crystal  system  theory  remark  result
AlCl3 adsorbed on α-quartz SiO2(10-10) with 7.6 vicinal silanols per nm²  non-dissociative adsorption, θ = 0.76 nm⁻²  HSE06-D3//r²SCAN+rVV10  the same calculation in r2SCAN+rVV10 missed its lab check  adsorption energy referenced to half a gas-phase Al2Cl6 molecule -1.11 eV
AlCl3 adsorbed on bare ZrN(100)  coverage 0.73 per nm², intact  vdW-DF2  the same calculation in r2SCAN+rVV10 missed its lab check  adsorption energy referenced to half a gas-phase Al2Cl6 molecule -2.29 eV
AlCl3 adsorbed on hydroxylated α-Al2O3(0001) with 15.3 × 10¹⁴ bridging OH per cm²  non-dissociative adsorption, θ = 0.73 nm⁻²  r²SCAN+rVV10  not checked against measurements  adsorption energy referenced to half a gas-phase Al2Cl6 molecule -1.85 eV
AlMe3 adsorbed on fluorinated MgO(111), with 13.1 bridging F per nm²  coverage 1.09 per nm², intact  r²SCAN+rVV10  not checked against measurements  adsorption energy relative to half a TMA dimer in the gas phase 0.10 eV
AlCl3 adsorbed on freestanding monolayer h-BN  non-dissociative adsorption, θ = 0.74 nm⁻²  r²SCAN+rVV10  not checked against measurements  adsorption energy referenced to half a gas-phase Al2Cl6 molecule -0.10 eV
AlMe2Cl adsorbed on bare tetragonal SrTiO3(001), TiO2-ended  non-dissociative adsorption, θ = 0.83 nm⁻²  rev-vdW-DF2//r²SCAN+rVV10  not checked against measurements; partly dissociated, with a bond stretched by over 18%; the real surface's reconstruction is left out; at best metastable, as a reacted form is lower in r2SCAN+rVV10  ΔE_ads relative to ½ [Al(CH3)2Cl]2(g) -1.72 eV
AlCl3 on the bare (11-20) face of 4H-SiC  non-dissociative adsorption, θ = 0.93 nm⁻²  rev-vdW-DF2//r²SCAN+rVV10  the same calculation in r2SCAN+rVV10 missed its lab check  adsorption energy referenced to half a gas-phase Al2Cl6 molecule -2.74 eV
clean GaAs(001)-β2(2×4)  reaction P2(g) → P2* (adsorption of a growth species), A = 2.55 nm² per surface cell  r²SCAN+rVV10  not checked against measurements  adsorption energy (negative values indicate binding) -1.23 eV
AlMe2Cl adsorbed on Ge(100)-(2×1), with one Cl on each dimer atom  coverage 0.78 per nm², intact  RPBE-D3//r²SCAN+rVV10  not checked against measurements; at best metastable, as a reacted form is lower in r2SCAN+rVV10  ΔE_ads relative to ½ [Al(CH3)2Cl]2(g) 0.34 eV
AlCl3 adsorbed on GaN(0001), with H on three in four of the top Ga atoms  non-dissociative adsorption, θ = 0.95 nm⁻²  HSE06-D3//r²SCAN+rVV10  not checked against measurements; partly dissociated, with a bond stretched by over 18%; the slab has an unscreened polarization field; a bond of the surface opens  adsorption energy referenced to half a gas-phase Al2Cl6 molecule -1.86 eV
AlCl3 on AlN(10-10) with every surface Al bonded to one F and every surface N bonded to one H  non-dissociative adsorption, θ = 1.08 nm⁻²  HSE06-D3//r²SCAN+rVV10  not checked against measurements  adsorption energy referenced to half a gas-phase Al2Cl6 molecule -0.75 eV
Me2AlCl on Si(111) whose top Si atoms each carry one Cl  non-dissociative adsorption, θ = 0.87 nm⁻²  rev-vdW-DF2//r²SCAN+rVV10  not checked against measurements  ΔE_ads relative to ½ [Al(CH3)2Cl]2(g) 0.29 eV
atomic S on the Ru(0001) surface  1.7 S atoms/nm², most stable site  BEEF-vdW on rescaled rev-vdW-DF2 geometries  the same calculation in rev-vdW-DF2 missed its lab check on pure metals  energy of adsorption per S atom from H2S gas with release of H2 gas (negative for an exothermic process) -2.42 eV
AlCl3 adsorbed on bare cubic TaN(100), distorted  coverage 0.65 per nm², intact  r²SCAN+rVV10  this method missed its lab check; the thin slab distorts; the surface is metastable, as it has a lower form  adsorption energy referenced to half a gas-phase Al2Cl6 molecule -2.67 eV
atomic Cl on the stepped Mo(321) surface  lowest-energy site at a coverage of 1.8 Cl/nm²  rev-vdW-DF2  this method missed its lab check on pure metals  adsorption energy (Cl taken from gaseous HCl minus ½ H2, negative if exothermic) -2.41 eV
one Ar atom on free-standing pristine monolayer 1H-MoS2  -  RPBE-D3(0) on r²SCAN+rVV10 geometries  r2SCAN+rVV10 missed its lab check on the few such cases measured  ΔE_ads in the physisorption well (negative when bound) -0.093 eV